Calculated properties

Formula; Symmetry; Case; Method; Remark; Result; observed
orthorhombic Y2TiO5; Pnma; interstitial Y; r²SCAN with HSE06 band edges; further charges may be stable; charge-state transition level (+/2+) under the CBM 1.15 eV; -
tetragonal CoIr4Ga3; I4/mmm, tetragonal; -; r²SCAN + spin-orbit coupling; -; "Ir orbital moment for magnetization along the c axis 0.003 μB; mL(Ir) with spins along the a direction 0.005 μB"; -
monoclinic TiSnO4; Cm, monoclinic; Nb substitutional on Ti (Nb_Ti), 2a (0.34, 0, 0.82), allowed μi giving the lowest defect ΔHf; r²SCAN with HSE06 band edges; further charges may be stable; ΔHf (EF = E_VBM + Eg/2) -1.01 eV; -
tetragonal Ru2AuGa3; P4/mmm, tetragonal; gold-197 Mössbauer spectra; r2SCAN meta-GGA; -; "ΔEQ(Au) -2.21 mm/s; main component Vzz of the EFG tensor at Au -20.8 ×10²¹ V/m²; Au quadrupolar asymmetry parameter ηQ 0.00"; -
tetragonal ScTiIrGa; P4mm, tetragonal; iridium-193 Mössbauer spectra; r2SCAN meta-GGA; -; "ΔEQ(Ir) -2.45 mm/s; main component Vzz of the EFG tensor at Ir -15.9 ×10²¹ V/m²; Ir quadrupolar asymmetry parameter ηQ 0.00"; -
monoclinic C8H10CdK2N2; C2/c, monoclinic; conduction-band electrons; r²SCAN + spin-orbit coupling; -; "highest power factor normalised by the relaxation time at 300 K 7.8 ×10¹⁰ W/(m K² s); highest power factor normalised by the relaxation time at 600 K 9.7 ×10¹⁰ W/(m K² s); highest power factor normalised by the relaxation time at 900 K 12 ×10¹⁰ W/(m K² s)"; -
monoclinic Cu2HgSiSe3S; Cm, monoclinic; Se monovacancy (V_Se), site 2a: 0.64 0 0.21; DD-RSH-CAM; -; "charge-state transition level (0/2+) referenced to the VBM 0.47 eV; charge-state transition level (0/2+) under the CBM 0.97 eV; charge-state transition level (−/0) referenced to the VBM 1.26 eV; charge-state transition level (−/0) under the CBM 0.18 eV"; -
Rb2RuF8; C2/m; -; r2SCAN meta-GGA; -; "separation of the two highest valence bands in the VBM spin channel 0.00 eV; energy separation between the spin-up and spin-down valence-band maxima 0.17 eV"; -
cubic YbRh3C; Pm-3m, cubic; -; r2SCAN meta-GGA; -; "n(C 2p) per atom summed over filled states 3.1; barycentre of the filled part of the C 2p band referenced to the Fermi energy -5.69 eV"; -
monoclinic GdCBr; C2/m, monoclinic; -; r2SCAN meta-GGA; -; "AFM–PM transition temperature TN 62 K; mean-field ordering temperature 93 K; TCW -25 K"; Néel temperature = 35 K (approximate), Curie-Weiss temperature = -37 K (magnetic susceptibility)
ullmannite-type IrSbSe; -; -; r2SCAN meta-GGA; -; "main component Vzz of the EFG tensor at Ir -5.83 ×10²¹ V/m²; Ir quadrupolar asymmetry parameter ηQ 0.00; Ir NQCC (absolute value) 115 MHz; highest NQR transition frequency for Ir 57.5 MHz"; -
monoclinic La6OsCl11; C2/m, monoclinic; -; r²SCAN+rVV10; -; "calculated minimum direct band gap 0.28 eV; calculated fundamental gap including spin–orbit effects 0.26 eV"; -
tetragonal CsBa2Cr2F11; I4/mmm, tetragonal; -; r²SCAN + spin-orbit coupling; -; "MAE density -0.028 MJ/m³; magnetocrystalline anisotropy energy -0.024 meV per magnetic atom"; -
NiAuGa; Cmcm; 197Au Mössbauer spectrum; r2SCAN meta-GGA; -; "ΔEQ(Au) 1.51 mm/s; main component Vzz of the EFG tensor at Au 14.1 ×10²¹ V/m²; Au quadrupolar asymmetry parameter ηQ 0.23"; -
cubic Mg6TiO8; Fm-3m, cubic; Nb substitutional on Ti (Nb_Ti); r²SCAN with HSE06 band edges; further charges may be stable; "charge-state transition level (0/+) referenced to the VBM 4.53 eV; charge-state transition level (0/+) under the CBM 0.94 eV"; -
orthorhombic CuNi3O6; Cmmm, orthorhombic; -; r2SCAN meta-GGA; -; TCW -113 K; -
Li3SmBi2S6; C2/m; -; HSE06 hybrid DFT; 4f levels left out; "calculated fundamental gap including spin–orbit effects 2.02 eV; calculated Eg^dir (with SOC) 2.36 eV"; -
wadsleyite (Mg2SiO4); Imma; Tb on Mg's site, site 4e at 0 0.25 0.03, in the growth that favours it most; r²SCAN with HSE06 band edges; further charges may be stable; "ΔEf(q = +1) with the Fermi energy at the VBM -2.22 eV; ΔEf(q = -1) with the Fermi energy at the VBM 10.28 eV"; -
MgPdAl; Imma; -; r2SCAN meta-GGA; -; "first (lowest) plasmon energy 14.31 eV; spectral width of the indefinite-permittivity range 0.00 eV"; -
monoclinic bismuth orthoborate (BiBO3); P21/c, monoclinic; C substitutional on O (C_O), 4e site, x = 0.43, y = 0.61, z = 0.33, in the growth limit that most favours the defect; r²SCAN with HSE06 band edges; -; ΔEf(q = +3) with the Fermi energy at the VBM 0.25 eV; -
monoclinic BiSb3Te3S3; Cm, monoclinic; holes; HSE06 + spin-orbit coupling; -; thermopower S with 1e+21 carriers/cm³ at 600 K 63 uV/K; -
Sr2PdAu3Ge4; P-4m2; -; r2SCAN meta-GGA; -; "shear modulus G 19.9 GPa; elastic modulus (E) 55.3 GPa; negative ratio of transverse to axial strain 0.39; universal anisotropic index 0.58"; -
rhombohedral lanthanum oxide fluoride; R-3m, rhombohedral; O-on-F antisite (O_F), optimal growth conditions for forming the defect; r²SCAN with HSE06 band edges; -; ΔHf (EF = E_VBM + Eg/2) -0.76 eV; -
Au2SiS3; Cmc21; 197Au Mössbauer spectrum; r²SCAN+rVV10; -; "ΔEQ(Au) -4.36 mm/s; main component Vzz of the EFG tensor at Au -40.1 ×10²¹ V/m²; Au quadrupolar asymmetry parameter ηQ 0.39"; -